Simulation summary

Compound	Case	Method	Remark	Intensity-weighted mean harmonic frequency [cm-1]	Harmonic wavenumber after deuteration (H → D) [cm-1]
α-cristobalite SiO2(101) with 4.9 single silanols per nm²	band of the O-H stretch of weakly hydrogen-bonded OH bonded to Si (the higher in wavenumber of 2 such; 4 modes per cell), 1.6 nm² cell	r2SCAN+rVV10	such values missed their lab check in r2SCAN+rVV10	3770	2746